{"formula": "NiCoSi4(1 0 1) surface", "sg": "P4/mmm", "case": "film 9.3 angstroms in thickness", "xc": "PW91", "remark": "doubtful: it includes the strain energy of another functional's geometry", "γ_surf [J/m2]": 1.29}
{"formula": "MoWS3Se", "sg": "Cm", "xc": "PBE+D3(BJ)", "average volume per atom [Å³ per atom]": 17.9}
{"formula": "L12 InAg3(1 1 1) surface", "case": "film 4.8 angstroms in thickness", "xc": "DFT (LDA)", "γ_surf [J/m2]": 1.02}
{"formula": "Sn2CGe", "sg": "P3m1", "xc": "DFT (LDA)", "enthalpy of formation [eV atom⁻¹]": 0.70}
{"formula": "SnTe2", "sg": "Pa-3", "xc": "DFT (LDA)", "average DOS within approximately ±0.4 eV of the Fermi level [states/eV per atom]": 0.509}
{"formula": "Sn2SeTe(11-20) surface", "sg": "R-3m", "case": "film 4.3 angstroms in thickness", "xc": "DFT-r2SCAN", "mean nearest-neighbour distance [Å]": 2.804, "slab thickness between the outermost nuclei [Å]": 2.115, "closest atom–atom distance [Å]": 2.749}
{"formula": "rock-salt LuN(0 0 1) surface", "case": "film 14.3 angstroms in thickness", "xc": "DFT-PBE", "mean nearest-neighbour distance [Å]": 2.320, "slab thickness between the outermost nuclei [Å]": 11.76, "closest atom–atom distance [Å]": 2.291}
{"formula": "HfOS", "sg": "P213", "case": "(001) surface, 5.7 Å film", "xc": "PW91", "ionisation energy [eV]": 5.74}
{"formula": "GaB2AsSb2", "sg": "P3m1", "xc": "DFT-PBE", "unit-cell edge length a [Å]": 3.799, "unit-cell edge length c [Å]": 9.680}
{"formula": "In2Te2S", "sg": "Cm", "case": "Sn atom occupying an In lattice site (Sn_In) (next to 1 S and 3 Te), 1/12 substitution", "xc": "DFT-r2SCAN", "average DOS within approximately ±0.4 eV of the Fermi level [states/eV per atom]": 0.139}
{"formula": "ScBiSTe2", "sg": "R3m", "xc": "revPBE", "calculated Eg (direct) [eV]": 0.629}
{"formula": "AlScY2O6", "sg": "P-6m2", "xc": "DFT-PBEsol", "min. optical phonon freq. at Γ (imag. as negative) [cm-1]": 101.7, "orientationally averaged electronic relative permittivity εr,∞": 4.085, "directionally averaged long-wavelength refractive index": 2.021, "extraordinary minus ordinary refractive index": -0.018}
{"formula": "MnP-type NiGe", "xc": "DFT-PBE", "enthalpy of formation [eV atom⁻¹]": -0.31}
{"formula": "antifluorite Mg2Ge", "sg": "Fm-3m", "case": "(111) surface, 11.0 Å film", "xc": "WC", "remark": "doubtful: it includes the strain energy of another functional's geometry", "γ_surf [J/m2]": 0.64}
{"formula": "ScLuGd2O6", "sg": "P21/c", "xc": "DFT-PBE", "remark": "doubtful", "hole effective mass (harmonic mean over directions) [m0]": 1.057}
{"formula": "AlWN2", "sg": "Cm", "xc": "DFT-PBE", "average DOS within approximately ±0.4 eV of the Fermi level [states/eV per atom]": 0.200}